First-principles data

r2SCAN+rVV10 predicts that the band of the O-H stretch of hydrogen-bonded OH bonded to Ga and In (the lower in wavenumber of 2 such; one mode per cell) at the reacting site after the step O-H* + MoO2Cl2 → O-MoO2Cl* + HCl on a-InGaZnO<sub>4</sub> (6.9 OH/nm²) (1.2 nm² surface cell) (remark: such values missed their lab check in r2SCAN+rVV10; one small patch, and a learned potential made the glass; the product may have lower forms) has a harmonic wavenumber of 3275 cm-1 and a harmonic wavenumber with D in place of H of 2391 cm-1.
r2SCAN+rVV10 gives the band of the bend of OH bonded to Si (mixed with the torsion of OH bonded to Si; the lower in wavenumber of 2 such; one mode per cell) at the reacting site after the step O-HfI3* + NH3 → O-HfI2(NH2)* + HI (earlier: HfI4 binds at O-H and loses I as HI) on α-cristobalite SiO2(101) with 4.9 single silanols per nm² (1.6 nm² cell) (remark: such values missed their lab check in r2SCAN+rVV10; the product may have lower forms) a harmonic wavenumber of 862 cm-1.
r2SCAN+rVV10 predicts that the band of the bend of OH bonded to two Al (mixed with the bend of OH bonded to two Al and Ti; the 3rd highest in wavenumber of 3 such; 2 modes per cell) at the reacting site after the step O-SiMe3* + TiCl4 → O-TiCl3* + SiMe3Cl (earlier: SiMe3(NMe2) binds at O-H and loses NMe2 as HNMe2) on hydroxylated α-Al<sub>2</sub>O<sub>3</sub>(0001) surface with 15.3 bridging OH groups per nm² (1.4 nm² surface cell) (remark: such values missed their lab check in r2SCAN+rVV10; the product may have lower forms; less sure, as it couples to atoms that were held) has a harmonic wavenumber (intensity-weighted mean) of 823 cm-1 and a harmonic wavenumber with D in place of H of 650 cm-1.
RPBE at r2SCAN's lattice predicts that a hydrogen–titanium defect pair (H<sub>i</sub>–Ti<sub>Hf</sub>) in zircon-type hafnium silicate (charge 0, C1 symmetry, local vibrational mode: the 3rd highest of 3, a bend or wag of H across its bond to O, in a phonon gap) (remark: its lab check passed, but had no case like this) has a harmonic wavenumber of 737 cm-1.